DFT results

crystal & symmetry & case & functional & remark & result \\
\hline
SiGe model cluster SiH(OH)$_2$-GeH$_3$ at the first transition state of its silicon–germanium bond cleavage by HF in aqueous medium & - & 3 further explicit waters, etchant at 1 mol/L, associative path; at this point: Si-F forms and 2 H transfers & B3LYP-D4/C-PCM & - & distance between the central Si and the leaving Ge 2.406 Å; imaginary frequency magnitude 453 cm^-1; Si···F distance for the bond being formed 1.910 Å; forming bond–leaving group bond angle 88 degrees \\
Al2O3 on Ge(001) & - & Ge atom (bonded to 2 O at 1.85 to 1.96 Å and 3 Ge at 2.49 to 2.66 Å; 0.3 Å into the Ge from the interface) in a stack & PBEsol ΔSCF on HSE06 geometries & atoms' shifts narrowly missed their lab check; one small model of the interface & Ge 2p XPS peak shift towards higher binding energy from the average position inside the elemental germanium 0.48 eV; initial-state Ge 2p CLS (vs. Ge interior average) 0.09 eV; core-hole screening contribution to the Ge 2p shift with respect to the average line inside the elemental germanium 0.39 eV \\
low-density amorphous InGaZnO$_4$ (4.75 g/cm³) & - & Zn atom (bonded to 4 O; 2.88 Å from the defect) at interstitial H (charge -1; as H on metal; nearest metals Zn at 1.7 Å, In at 2.1 Å, Zn at 2.9 Å, In at 2.9 Å and Ga at 3.3 Å) & LAK on r2SCAN geometries & such values missed their lab check; a learned potential made the glass; usually not the lowest form at this charge & ⁶⁷Zn quadrupolar coupling constant C_Q 30.8 MHz \\
Sn-doped Si$_3$Ge (P-4m2, 1.56% of Ge sites substituted, 1.9×10²⁰ cm⁻³) & - & ordered alloy, neutral dopants in a periodic supercell, undoped r2SCAN lattice parameters, without SOC & TASK on r2SCAN geometries & not checked against measurements & zone-folding-corrected conduction-band group velocity relative to the undoped band's, at the Fermi level that one electron per dopant would give 1; spectral weight of the unfolded conduction band at the level corresponding to one electron per dopant 100 %; proportion of conduction-band wavefunction weight on Sn sites at E$_F$ assuming one electron per dopant 0.7 %; pre-doping CB weight on the replaced atom at E$_F$ for 1 e⁻ per dopant 0.6 % \\
hexagonal La2O3 & P-3m1 & Y on La's site, in its lowest form at each charge & r²SCAN & the supercell may bias an open shell's anisotropy; not checked against measurements & algebraically smallest eigenvalue of P$_{ij}$, the elastic dipole tensor, in the -1 charge state with E$_F$ at the valence-band edge (positive if the crystal expands) -4.4 eV; intermediate principal value of the elastic dipole tensor (positive = expansive) for charge state -1, Fermi level at the VBM -1.9 eV; largest principal elastic dipole component, q = -1, Fermi level referenced to and set at the VBM (positive sign for lattice dilation) -1.6 eV \\
reaction Ta((CH3)3CN)(N(CH3)2)(NH3)* → Ta((CH3)3CN)(N(CH3)2)* + NH3* on N-terminated ε-TaN(10-11) & - & - & optB88-vdW//rev-vdW-DF2 & this method puts whole depositions too far uphill & surface reaction energy ΔE, each adsorbate in its own cell -0.46 eV \\
iron–xenon neutral-atom pair in isolation & - & lowest state found, E(AB) − E(A) − E(B) & scalar-relativistic PBE0 & not checked against measurements & two-body interaction energy at 0.3 Å separation 8675.4 eV; two-body interaction energy at 0.35 Å separation 5860.3 eV; two-body interaction energy at 0.4 Å separation 4110.1 eV; two-body interaction energy at 0.45 Å separation 2946.6 eV; two-body interaction energy at 0.5 Å separation 2108.6 eV; two-body interaction energy at 0.6 Å separation 1135.0 eV \\
V$_8$C$_7$ & P4$_3$32 & - & rev-vdW-DF2 & not checked against measurements & formation energy per atom -0.61 eV per atom \\
Si(100)-(2×1) with every dimer capped by one NH$_2$ and one H, the NH$_2$ groups aligned on one side of the row & - & surface Si atom (bonded to H and 2 Si, and to F of the adsorbate; 1.6 Å below the adsorbate-free surface's top heavy atom) beside reacted F2 (split into 2 × F (on Si)), surface coverage 0.85 nm⁻² & r2SCAN+rVV10 & other products may be lower & d_Si-H 1.50 Å; r(Si-Si) 2.35 Å; length of the Si-F bond to the adsorbed species 1.61 Å \\
second transition state in the aqueous cleavage of the Si-F bond of Si(OH)3-F by HO2⁻ (keeping its O-O bond) & - & 3 further explicit waters, etchant at 1 mol/L, associative path; at this point: Si-F breaks & B3LYP-D4/C-PCM & - & distance between the central Si and the leaving F 2.260 Å; imaginary frequency magnitude 190 cm^-1 \\
Co(tmeda)Cl2 adsorbed on Co/Si-terminated CoSi(100) & - & tmeda: tetramethylethylenediamine & RPBE//rev-vdW-DF2 & the same calculation in rev-vdW-DF2 missed its lab check on binding energies & adsorption free energy in the harmonic approximation at 200 °C and 10 Pa 0.56 eV; adsorption free energy in the harmonic approximation at 300 °C and 10 Pa 0.90 eV; adsorption free energy in the harmonic approximation at 400 °C and 10 Pa 1.25 eV \\
gaseous AlH2(NH2) & - & name: amidodihydridoaluminium & CCSD(T)//ωB97X-D3(BJ) & not checked against measurements & ionization energy (adiabatic) 9.53 eV \\
bare (110) face of tungsten & - & H2O adsorbed on a full inhibitor layer of acetylacetone (enol) (bound by Hacac → C5H7O2* + ½ H2; 2.7 per nm²), at a gas pressure of 10 Pa, in a 1.48 nm² simulation cell & transition-state theory on optB88-vdW//r2SCAN+rVV10 & r2SCAN+rVV10 missed its lab check on layers' densities and losses & log10 of the equilibrium fractional coverage by the intact molecule at 250 °C, ignoring reactions -10.4 \\
wurtzite GaN & P63mc & interstitial Ni, charge +2, spin 1, about C3v symmetry & DD-PBE0 on HSE06 geometries & - & total gallium spin population 0.06 electrons; total nitrogen spin population 0.48 electrons; total nickel spin population 1.46 electrons \\
amorphous 2:2:1 indium-gallium-zinc oxide & - & Zn atom (bonded to 4 O; 2.50 Å from the defect) at interstitial H (charge -1; as a hydroxyl; nearest metals Zn at 2.5 Å, In at 2.7 Å, Zn at 2.7 Å, In at 3.0 Å and Ga at 3.1 Å) & r²SCAN & not checked against measurements; a learned potential made the glass; metals trap two of the electrons, and in HSE06 such forms are almost never as stable as charge +1; without the cell's charged background, about 0.2 eV higher per unit of positive charge; with the core hole its sign may differ & initial-state Zn 1s binding energy relative to the average for zinc in the defect-free film -0.10 eV; Zn 1s binding energy shift without final-state effects, relative to the same atom in the absence of the defect 0.47 eV \\
dangling bond of Si3≡Si• type near the Si(001)/HfO$_2$ interface & - & 0.6 Å into the Si from interface 1, the upper (001) face of Si against HfO2, total charge +1, reaction: among the atoms of Si-H + H on an anion, a step that breaks Si-H and O-H and forms Si-H and O-H & HSE & one path at one site in one model; a more direct path may be much lower; the reactants have a lower arrangement; this method missed its lab check & forward reaction barrier 1.46 eV \\
gaseous Os(OH)4⁻ & - & anion of: tetrahydroxoosmium & ωB97M-V//ωB97X-D3(BJ) & - & ground state multiplicity M 4 \\
the gas-phase dissociation Hf(NCO)2⁺ → Hf(NCO) + NCO⁺ & - & - & ωB97M-V//ωB97X-D3(BJ) & not checked against measurements & dissociation energy (T = 0 K) 9.80 eV \\
gaseous SeF4 & - & name: selenium tetrafluoride & ωB97M-V//ωB97X-D3(BJ) & - & proportion of F 2p character in the vertically ionised molecular orbital 67 %; proportion of Se 4s character in the vertically ionised molecular orbital 16 %; proportion of Se 4p character in the vertically ionised molecular orbital 14 %; r$_{rms}$ (ionized orbital, vertical ionization) 1.7 Å \\
an O vacancy with added H near the interface of amorphous SiO2 on amorphous InGaZnO4 & - & 0.8 Å into the amorphous InGaZnO4 from interface 1 & HSE & one site in one model; a lower structure may be missing; the passivant doesn't stay bonded at the defect; includes a wider rearrangement of the stack; not checked against measurements & energy change on passivation, atoms exchanged with H$_2$ molecules, Fermi level at midgap of amorphous InGaZnO$_4$ (negative if exothermic) -2.16 eV \\
gas-phase dissociation Ta(NMe2)2 → Ta(NMe2) + NMe2 & - & - & B2GP-PLYP-D3(BJ)//ωB97X-D3(BJ) & not checked against measurements; spin-contaminated & bond cleavage energy at 0 K 4.08 eV \\
a parallel bilayer of SnS2 on H-MoTe2 in AbA AbC stacking & - & sites lettered from the bottom, anions in capitals, strained to a common lattice & r2SCAN+rVV10 & not checked against measurements; rough, as the gap is nearly or fully closed & E − E(AbA BcA) 84.26 meV per unit cell; interlayer gap Δz between the interfacial atomic planes 3.964 Å; change in electrostatic potential from the bottom vacuum to the top vacuum -20.6 mV \\
formation of the TaCl$_5$⁻ product ion from gas-phase TaCl$_5$(NH$_3$)⁻ by NH$_3$ loss & - & - & ωB97M-V//ωB97X-D3(BJ) & not checked against measurements & dissociation energy (T = 0 K) 0.92 eV \\
Pt (platinum) & Fm$\bar{3}$m & free-standing [100] NW (diameter 1.48 nm), 45 atoms per period & GGA-PBEsol & - & Fermi-level DOS per atom 2.46 states/(eV atom) \\
dissociative ionization of gas-phase WHF$_4$ by electron impact to give WHF$_3$⁺ + F + 2e⁻ & - & - & B2GP-PLYP-D3(BJ)//ωB97X-D3(BJ) & not checked against measurements & thermodynamic energy threshold E$_{thr}$ at 0 K 13.51 eV \\
amorphous In-Ga-Zn oxide (In:Ga:Zn = 1:4:1) & - & Ga atom (neighbours O at 1.82, 1.85, 1.86 and 1.89 Å; nearest metal Ga at 3.14 Å; 4.35 Å from the defect) at an O vacancy (charge +1; the missing O was bonded to 1 In and 2 Ga; nearest metals In at 1.2 Å, Ga at 2.6 Å, Ga at 3.1 Å, Ga at 3.3 Å and Zn at 3.4 Å) & r²SCAN & not checked against measurements; a learned potential made the glass; this method's Ga and In couplings were 30 to 70% too small in two measured radicals; the isotropic part lacks core polarization; this form is never the stable one in HSE06 & ⁶⁹Ga isotropic hyperfine coupling constant 43.9 MHz; smallest-magnitude principal component of the ⁶⁹Ga HFC tensor 40.8 MHz; ⁶⁹Ga hyperfine tensor eigenvalue of second-largest magnitude 41.3 MHz; principal ⁶⁹Ga hyperfine coupling constant of largest magnitude 49.6 MHz \\
reaction cyclo[C(CH3)(SiCl2)CHCHCHCH]* → (MeCp)* + SiCl2* on Si-terminated ZrSi2(021) (axes c < a < b) & - & - & rev-vdW-DF2 & - & length of the breaking C-Si bond in the transition state 2.33 Å; modulus of the imaginary harmonic frequency of the transition structure on a rigid slab 118 cm^-1; q$_{Bader}$(ads) at the TS -0.82 e; zero-point energy correction to the forward activation energy -0.02 eV \\
GeH$_4$(ads) on bare monoclinic-phase HfO$_2$($\bar{1}$11) & - & coverage 0.76 × 10¹⁴ cm⁻², molecular state & ωB97M-V//r2SCAN+rVV10 & not checked against measurements & E$_{ads}$ (negative for stable adsorption) -0.50 eV \\
V_O near the a-Al$_2$O$_3$/a-InGaZn$_4$O$_7$ interface & - & distance to interface 2 = 3.8 Å, in a-InGaZn$_4$O$_7$, nearest neighbors 1 × Ga, 1 × In, 1 × Zn & HSE & one site in one model; a metastable level; this method missed its lab check & +1/0 CTL referenced to the VBM of amorphous InGaZn$_4$O$_7$ 1.40 eV; depth of the (+1/0) defect level below the conduction band edge of amorphous InGaZn$_4$O$_7$ 1.07 eV; +1/0 CTL referenced to the VBM of amorphous Al$_2$O$_3$ 1.61 eV; depth of the (+1/0) defect level below the conduction band edge of amorphous Al$_2$O$_3$ 3.82 eV \\
non-crystalline Rh$_{20}$Si$_{80}$ & - & structure obtained by quenching the liquid & r2SCAN on PBEsol geometries & a learned potential made the glass & DOS(E$_F$) 0.27 states/(eV atom) \\
gas-phase abstraction pathway from RuCl4 + SiH3 to RuCl3 + SiH3Cl & - & - & PW6B95-D3(BJ)//ωB97X-D3(BJ) & the same calculation in ωB97M-V missed its lab check on activation energies; a ground state's spin is unsure & 298 K activation enthalpy for the doublet channel measured from the separated-reactant asymptote -12.3 kJ mol⁻¹ \\
In$_2$O$_3$(111) (bixbyite, Ia-3, fluorinated surface, 3.4 F/nm²) & - & reaction In(NH3)2* + 3 F* → In vacancy + InF3(NH3)2(g) at a top In atom (originally bonded to 3 O and 3 F), cell area 1.78 nm² & RPBE//r2SCAN+rVV10 & not checked against measurements; a state may be metastable & etch product desorption energy 1.64 eV \\